- InP (indium phosphide), Se_P–V_In center, charge -1, spin 1/2, about Cs symmetry, nucleus: P with 4 In at 2.56 to 2.58 Å, 4.06 Å from the atom with the most spin, mean of 2 alike: DD-PBE0 on HSE06 geometries (remark: the isotropic part lacks core polarization) isotropic ³¹P hyperfine coupling a 27.9 MHz, axial ³¹P hyperfine coupling b (A∥ = a + 2b) 17.1 MHz